We ran r2SCAN+rVV10 on rescaled PBEsol geometries on the Cl adatom on the (110) surface of nickel monoaluminide in Pm-3m (unreconstructed vicinal (5 4 -1) surface, step along [1-11], 10.5 Å terraces, one Cl per 9.9 Å of step, Cl at mid-terrace bonded to 1 terrace Al and 2 terrace Ni) (remark: not checked against measurements) and found that its energy relative to the best terrace site, lower of 2 distinct values is 0.00 eV and its E − E_terrace,min, upper of 2 distinct values is 0.04 eV. We ran r2SCAN+rVV10 on the band of the Si-O stretch of OH bonded to Si (the lower in wavenumber of 2 such; one mode per cell) at the reacting site after the step O-Ru(EtCp)* + N2H4 → O-Ru(NHNH2)* + EtCpH (earlier: Ru(EtCp)(dmpd) binds at O-H and loses dmpd as Hdmpd; dmpd = 2,4-dimethylpentadienyl) on α-cristobalite SiO2(101) with 4.9 single silanols per nm² (1.6 nm² cell) (remark: not checked against measurements; the product may have lower forms) and found that its IR band intensity per simulation cell (electric field along the surface normal) is 43 km/mol.